## hexagonal Sr3Li3P2Sb [P-62m, #189]
DFT-PBEsol results
remark: doubtful
mean high-frequency relative permittivity: 8.964
κl,avg (300 K): 2.728 W/m·K
lattice thermal conductivity κ⊥ (normal to c) at 300 K: 2.245 W/m·K
lattice contribution to the c-axis thermal conductivity at 300 K: 3.695 W/m·K
average κL at 300 K (isotopically pure): 2.739 W/m·K
direction-averaged n(0): 2.994

## monoclinic ZnSiPSb [Cc, #9], (001) in-plane biaxial strain of -0.75%
DFT-PBEsol results
remark: doubtful
mean high-frequency relative permittivity: 14.34
direction-averaged n(0): 3.787

## rhombohedral HfBaF6 [R-3m, #166]
HLE16 results
mean high-frequency relative permittivity: 2.113
direction-averaged n(0): 1.454
double refraction (ne − no): 0.027

## trigonal IrCsO2 [P-3m1, #164]
AK13 results
mean high-frequency relative permittivity: 6.096
direction-averaged n(0): 2.469
double refraction (ne − no): -0.282